1. SiO2(101) (α-cristobalite, single SiOH: 4.9 nm⁻²), C atom (in CH3Cl3Mo; bonded to 3 H and Mo) of the adsorbed product of the step O-MoCl4* + AlMe3 → O-MoMeCl3* + AlMe2Cl (earlier: MoCl5 binds at O-H and loses Cl as HCl), 0.61 nm⁻² coverage: HSE06 ΔSCF on r2SCAN+rVV10 geometries (remark: its lab check passed, but had no case like this; the product may have lower forms) core-level C 1s binding energy (from the vacuum level of the adsorbate-free surface, calibrated to one measured line) 290.20 eV
2. bare Ru(0001) surface, C atom (in CH3; bonded to 3 H, and to 3 Ru of the surface) of the adsorbed product of the step OMe* → O* + CH3* (earlier: OMe is adsorbed alone), 0.99 nm⁻² coverage: r2SCAN ΔSCF on r2SCAN+rVV10 geometries (remark: the product may have lower forms) core-level C 1s binding energy (from the Fermi level, calibrated to one measured line) 284.10 eV
3. bare Mo(110) surface, C atom (in C2H5; bonded to 2 H and C, and to 3 Mo of the surface; one of 2 alike) of the adsorbed product of the step ZnEt* → Zn* + Et* (earlier: ZnEt2 dissociates at its bond to Et), 0.89 nm⁻² coverage: r2SCAN ΔSCF on r2SCAN+rVV10 geometries (remark: its lab check passed, but had no case like this; the product may have lower forms) core-level C 1s binding energy (from the Fermi level, calibrated to one measured line) 284.62 eV
4. amorphous HfO2 bearing 6.7 OH groups per square nanometer, C atom (bonded to 2 O and C) of intact adsorbed EtCOOH, 0.84 nm⁻² coverage: HSE06 ΔSCF on r2SCAN+rVV10 geometries (remark: its lab check passed, but had no case like this; one small patch, and a learned potential made the glass; less sure, as electrons probably drifted into a level that the hole pulls down) core-level C 1s binding energy (from the vacuum level of the adsorbate-free surface, calibrated to one measured line) 294.20 eV
5. Ir(111), with a quarter layer of O in fcc hollows (2×2), C atom (bonded to 3 H and Si; C-Si 1.86 Å; one of 3 alike) of intact adsorbed SiMe4, coverage 0.98 per nm²: r2SCAN ΔSCF on r2SCAN+rVV10 geometries (remark: its lab check passed, but had no case like this; the hole is probably overscreened in this small cell) core-level C 1s binding energy (from the Fermi level, calibrated to one measured line) 283.50 eV
6. amorphous Al2O3 bearing 7.2 OH groups per square nanometer, C atom (bonded to H and 2 C; C-C 1.38 to 1.43 Å; one of 4 alike) of intact adsorbed MgCp2, 0.90 nm⁻² coverage: r2SCAN ΔSCF on r2SCAN+rVV10 geometries (remark: its lab check passed, but had no case like this; one small patch, and a learned potential made the glass; the surface is metastable, as it has a lower form; partly dissociated, with a bond stretched by over 18%; a bond of the surface opens) core-level C 1s binding energy (from the vacuum level of the adsorbate-free surface, calibrated to one measured line) 288.35 eV
7. gaseous bis(tert-butylimido)bis(dimethylamido)tungsten (W(NtBu)2(NMe2)2), C atom (bonded to N and 3 C; one of 2 alike), molecule in vacuo: HSE06 ΔSCF on r2SCAN+rVV10 geometries (remark: its lab check passed, but lacked some of these elements) core-level C 1s binding energy (from the vacuum level, calibrated to one measured line) 291.08 eV, core-level C 1s binding-energy shift (relative to C bonded to 4 H in gaseous CH4) 0.24 eV
8. Si(100)-p(2×2) (clean, buckled dimers), C atom (in CH3Cl2Si; bonded to 3 H and Si) of reacted SiMeCl3 (split into CH3Cl2Si (on Si) and Cl (on Si)), 0.85 nm⁻² coverage: HSE06 ΔSCF on r2SCAN+rVV10 geometries (remark: its lab check passed, but had no case like this; other products may be lower) core-level C 1s binding energy (from the vacuum level of the adsorbate-free surface, calibrated to one measured line) 289.43 eV